With r2SCAN, we obtain for the (010) surface of Y2SiO4(CO3) (space group P-1) (ending in O (out of OC) over C (out of OC) and O, from the bulk band edges) an ionization potential of 7.9 eV. Calculations on the (100) surface of double perovskite Ba2NiMoO6 (space group Fm-3m) (ending in half a plane of Ba over O, from the bulk band edges) with HSE06 yield a conduction band minimum below the vacuum level of 0.8 eV.